First-principles data

## MoP (P6̄m2, No. 187)
LDA results
remark: doubtful: it includes the strain energy of another functional's geometry
formation energy per atom: -0.8 eV per atom

## MnLaSi₂ (Cmcm, No. 63)
r2SCAN+rVV10 results
remark: doubtful: it includes the strain energy of another functional's geometry
formation energy per atom: -0.6 eV per atom

## AlGa₄In₃Se₈ (P3m1, No. 156)
LDA results
remark: doubtful: it includes the strain energy of another functional's geometry
formation energy per atom: -0.5 eV per atom

## MoHfP₂ (Imm2, No. 44)
GGA-PBE results
formation energy per atom: -0.9 eV per atom

## ZrHfSe₄ (I4̄m2, No. 119)
LAK results
remark: doubtful: it includes the strain energy of another functional's geometry
formation energy per atom: -1.3 eV per atom

## CdZnHg₃SeTe₄ (Cm, No. 8)
PET-OMat-S (machine-learned potential) results
formation energy per atom: -0.3 eV per atom

## rhombohedral alite (Ca₃SiO₅)
GGA-PBEsol results
formation energy per atom: -3.1 eV per atom
experimental value: formation enthalpy = -700.6 kcal/mol (hatrurite)

## SnPtS2Se2 (Pm)
PET-MAD-S 1.6 (machine-learned potential) results
remark: doubtful: it includes the strain energy of another functional's geometry
formation energy per atom: -0.4 eV per atom

## AlGa3O6 (R3)
MACE-MPA-0 (machine-learned potential) results
formation energy per atom: -2.3 eV per atom

## ZrHfN₂ (P6̄m2, No. 187)
GGA-PBE results
formation energy per atom: -1.7 eV per atom

## BiSb₃SeTe₅ (Cm, No. 8), two-dimensional crystal, number of layers: 1
PBE+D3(BJ) results
formation energy per atom: -0.1 eV per atom

## Si₅GeSn₄ (Cm, No. 8)
GGA-PBEsol results
remark: doubtful: it includes the strain energy of another functional's geometry
formation energy per atom: 0.1 eV per atom

## VTaTi₂Ge₂Si₆ (C2, No. 5)
GGA-PBE results
remark: doubtful: it includes the strain energy of another functional's geometry
formation energy per atom: -0.4 eV per atom

## Ga₂In₆Te₇S (Amm2, No. 38)
GGA-PBEsol results
formation energy per atom: -0.3 eV per atom

## AlSc₄N₅ (C2/m, No. 12)
GGA-PBE results
formation energy per atom: -1.7 eV per atom

## ZrPt2Se3Te3 (Cm), sheet, 1 layer
r2SCAN+D3(BJ) results
formation energy per atom: -0.6 eV per atom